DFT results

We ran binary-encounter-Bethe (BEB) theory on Hartree-Fock orbitals with an ωB97M-V threshold on gaseous MnCl3 (name: manganese trichloride) (remark: not checked against measurements; its ionization threshold is unsure; Hartree-Fock's electronic state may differ from DFT's) and found that its total electron impact ionisation cross-section at 12 eV is 0.0478 Å², its total electron impact ionisation cross-section at 15 eV is 1.06 Å², its total electron impact ionisation cross-section at 20 eV is 3.95 Å², its total electron impact ionisation cross-section at 30 eV is 7.72 Å², its total electron impact ionisation cross-section at 50 eV is 10.9 Å² and its total electron impact ionisation cross-section at 70 eV is 11.6 Å².
When an anatase TiO2 supercell of 8 formula units with 2 Ti replaced by Al and 1 O vacancy (lowest arrangement found, (001) film at 0% biaxial strain, space group P-1, the ideal anatase cell's axes a ≤ b) is calculated with GGA-PBEsol (remark: the same calculation in r2SCAN+rVV10 missed its lab check; the anatase cell is partly reconstructed; r2SCAN+rVV10 missed a lab check of how strain shifts anatase's soft mode), the wavenumber of the soft transverse optical phonon polarised along a is 355 1/cm, the soft phonon frequency for polarization along b is 66 1/cm, the soft-mode frequency (E ∥ c) is 66 1/cm, the relative contribution of the soft mode to the lattice dielectric constant along a is 0.11, the fractional soft-mode contribution to ε_ion along b is 0.19 and the fraction of the c-axis ionic permittivity due to the soft mode is 0.14.
When a Cl atom (bonded to 2 Hf of the surface) of reacted SiCl4 (split into Cl3Si (on Hf and O) and Cl (on Hf)) on clean monoclinic HfO2(-111) slab (0.76 nm⁻² coverage) is calculated with HSE06 ΔSCF on r2SCAN+rVV10 geometries (remark: not checked against measurements; other products may be lower), the ΔBE(Cl 2p3/2) vs. Cl bonded to Si in SiCl4(g) is -3.24 eV.
We ran transition-state theory on ωB97M-V//r2SCAN+rVV10 on dicarbonyl(methylcyclopentadienyl)(nitrosyl)molybdenum adsorbed on a full inhibitor layer of (dimethylamino)trimethylsilane (bound by SiMe3(NMe2) + H* → SiC3H9* + C2H7N; 2.7 per nm²), less one molecule per cell, on OH-terminated amorphous Al2O3 (7.2 OH nm⁻²) (lateral cell area 1.11 nm², under 10 Pa of gas) (remark: not checked against measurements; one patch of a glass that a learned potential made; the slab has a lower form; with estimated vibrations) and found that its log10 θ_eq of the intact molecule at 250 °C, neglecting reactions is -5.6.
When Nb grown pseudomorphically on Ru(0001) is calculated with rev-vdW-DF2 (remark: the same calculation in r2SCAN+rVV10 missed its lab check on wetting; the program warned about an electronic state), the monolayer binding energy per adatom, relative to atoms in vacuum, for the first ML (> 0 if bound) is 7.24 eV.
When the reaction HfCp2Cl2 → C10H9Cl2Hf* + H* (by C-H scission; HfCp2Cl2 = dichlorobis(cyclopentadienyl)hafnium) at a full inhibitor layer of (dimethylamino)trimethylsilane (bound by SiMe3(NMe2) → SiC5H14N* + ½ H2; 2.0 per nm²) on bare W(110) surface (slab cell with a surface area of 1.48 nm²) is calculated with optB88-vdW//r2SCAN+rVV10 (remark: not checked against measurements; the inhibitors move aside, over an unknown barrier; the top may be a constrained point on the way into the layer), the E_TS relative to the separated reactants is -0.19 eV and the transition-state energy difference between the inhibited and uninhibited surfaces (inhibited − uninhibited, each at its best site) is 1.35 eV.
We ran RPBE on rescaled rev-vdW-DF2 geometries on Al-substituted Mo(110) (one host atom replaced in the top layer) (remark: the same calculation in rev-vdW-DF2 missed its lab check on pure metals) and found that its reaction energy ΔE for host + Al(s) → Al-substituted host + Mo(s) is -1.24 eV and its energy change on moving the impurity to this site from an equivalent site 4.4 Å below the surface is -0.67 eV.
When an unsupported (100) nanosheet comprising 8 cationic layers of t-ZrO2 (P42/nmc) (H2O adsorbed on both surfaces at 1 per 37 Å² each, indexed to lattice parameters 3.6, 3.6 and 5.2 Å) is calculated with one-shot HSE06 on r2SCAN+rVV10 orbitals and geometries (remark: this method missed its lab check; it may have no barrier to the lower form; sensitive to the arrangement of H; only metastable; the k-mesh can miss a band edge), the E_vac − E_VBM(bulk) averaged over both surfaces is 7.47 eV.
When one He atom in amorphous Ga2O3 is calculated with r2SCAN+rVV10 (remark: not checked against measurements; a learned potential made the glass), the median E_a for permeation (highest transition state on the easiest route through the glass vs. the free gas, n = 5 cells) is 1.39 eV, the zero-point-corrected permeation barrier (maximum along the most favorable pathway through the glass, referenced to the isolated gas-phase species, median of 5 simulation cells) is 1.47 eV, the activation energy for diffusion, from the most stable site to the top of the easiest path through the glass (median of 5 cells) is 1.31 eV and the zero-point-corrected migration barrier (maximum along the most favorable pathway through the glass, referenced to the deepest site, median of 5 simulation cells) is 1.34 eV.
When aqueous [Fe(C6H5O7)(H2O)3]⁻ (octahedral, quintet, ligand bound by 1 alcohol OH and 2 carboxyl O, protonated at coordinated alcohol O; ligand, in any protonation state: citrate) is calculated with ωB97M-V/SMD//B3LYP-D4 with no outer waters, the lowest Fe–O(carboxyl) Wiberg bond index is 0.19, the highest Wiberg bond index for coordination of the ligand's carboxyl oxygen to iron is 0.22, the Wiberg bond order from Fe to the ligand's alcohol OH is 0.15, the smallest WBI between Fe and a coordinated water molecule is 0.14 and the largest Fe–water Wiberg bond order is 0.15.
We ran r²SCAN on H trapped at a vacancy of Si in NiSi (nickel monosilicide) (space group Pnma) (hydrogen absorbed from gaseous H2 at a site bordered by 3 Ni, counting the cost of creating the vacancy by moving one Si to its elemental phase) (remark: not checked against measurements) and found that its dissolution energy neglecting zero-point vibrations is 1.43 eV and its zero-point-corrected energy of solution ΔE_sol is 1.46 eV.
We ran RPBE-D3//r2SCAN+rVV10 on HfCl4 on the Si(100)-(2×1):Cl surface, one Cl on every dimer atom (molecular adsorption, coverage 0.85 nm⁻²) (remark: not checked against measurements) and found that its E_slab+ads − E_slab − E_ads,free is -0.29 eV.
We ran CCSD(T)//ωB97X-D3(BJ) on the dissociative (e,2e) ionization of gas-phase ZrF(NH2) to NH2⁺ and neutral ZrF (remark: not checked against measurements; a ground state's spin is unsure) and found that its 0 K thermochemical threshold energy is 15.26 eV.
When an O vacancy near the interface of Al2O3 on cation-terminated In0.5Ga0.5As(001) (5.8 Å into the amorphous Al2O3 from interface 2, the lower cation-terminated (001) face of In0.5Ga0.5As against Al2O3, at a site bonded to 3 Al) is calculated with HSE (remark: one site in one model; a metastable level; not converged with the cell's size; this method missed its lab check; includes rebonding), the offset ΔQ of the potential energy minima in the configuration coordinate diagram, +1/0 is 7.4 amu^½ Å.
We ran r2SCAN-D4/SMD//B3LYP-D4 on the oxidation of the Si–Ge linkage in the SiGe model compound SiHF2–GeH3 with AcOOH in H2O (extra explicit H2O: 3, etchant: 1 mol/L, reaction type: multistep oxidation) (remark: this method missed its lab check; ωB97M-V's barriers for Ge and SiGe are far above those from measured etch rates) and found that its Δ‡G at 25 °C (greatest increase from the reactants or any preceding local minimum) is 24.5 kJ/mol and its log10 of the Eyring rate constant per bond (s⁻¹) at 25 °C and 1 M etchant is 8.5.
We ran transition-state theory on ωB97M-V//r2SCAN+rVV10 on the reaction O-H* + Ru(chd)(CO)3 → O-Ru(CO)3(chd·H)* (Ru(chd)(CO)3 = tricarbonyl(1,3-cyclohexadiene)ruthenium) at a full inhibitor layer of (dimethylamino)trimethylsilane (bound by SiMe3(NMe2) + H* → SiC3H9* + C2H7N; 2.8 per nm²), less one molecule per cell, on amorphous SiO2 with 4.1 OH per nm² (1.45 nm² cell, gas at 10 Pa) (remark: not checked against measurements; one patch of a glass that a learned potential made; the slab has a lower form; with estimated vibrations) and found that its log10 of the rate constant from the adsorbed state in s⁻¹ at 250 °C is -5.1.